1. Fe2LaMgSb2 (P-3m1): MS0 calculated band gap 0.00 eV
2. ZnBiSbO (P4/nmm), in the unit cell of YZnSbO: r2SCAN calculated band gap 0.00 eV
3. Al6MnLa (P4/mmm), AFM, alternating (001) planes: r2SCAN+rVV10 net moment 0.00 μB per atom
4. Pb2Mg (Pnma): r2SCAN density of states within about 0.4 eV of the Fermi level 0.443 states/eV per atom
5. γ-titanium aluminide, +3% shear deformation between [110] and [001]: HSE03 density of states within about 0.2 eV of the Fermi level 0.612 states/eV per atom, mean Fermi velocity 4.992 10⁵ m/s, energy relative to the unstrained cell 5.731 meV/atom, shear stress 3.789 GPa
6. SnGe4Se5 (Immm): LDA (remark: doubtful: it includes the strain energy of another functional's geometry) energy of formation -0.26 eV per atom
7. Pb3HgS4 (P1): HSE06 calculated band gap 1.28 eV
8. Ba2SrSn3O9 (Cmmm): rigid-ion Morse (force field) shear modulus (Hill average) 91.73 GPa, Young's modulus (Hill average) 229.7 GPa, Poisson's ratio (Hill average) 0.252, longitudinal speed of sound in a polycrystal 6.333 km/s, transverse speed of sound in a polycrystal 3.648 km/s, elastic Debye temperature 502.2 K
9. γ-selenium dioxide (Pmc21), (001) biaxial strain, ε_∥ = -3%, ε_⊥ = 0: r2SCAN+D3(BJ) mean electron mass 1.69 electron masses
10. HfGeSi2O8 (Pm): mTASK mean electron mass 0.70 electron masses
11. Al7P4Sb3 (R3), -2% biaxial strain parallel to (11-20): r2SCAN hole mass (harmonic mean over directions) 0.349 m_e, energy relative to the unstrained cell 9.200 meV/atom, mean in-plane stress, positive in tension -3.126 GPa
12. C9H7Bi3 (P-1): rVV10 density 4.819 g/cm³, mean distance to the nearest neighbour 1.360 Å, lattice constant a 3.758 Å, lattice constant b 9.892 Å, lattice constant c 14.55 Å, mean distance from the Bi site to its first shell of neighbours 2.354 Å
13. Bi2FeY6 (P-62m): HSE06 volume 28.8 Å³ per atom
14. CH4N2Se (Pnma), in the unit cell of CH4N2S: mBJ mean electron mass 1.92 electron masses
15. Co4Ru2WMo (Amm2): MACE-MPA-0 (machine-learned potential) energy of formation -0.02 eV per atom
16. CsCl-type GaIr (Pm-3m): optB88-vdW energy relative to the Pnma structure -67.80 meV/atom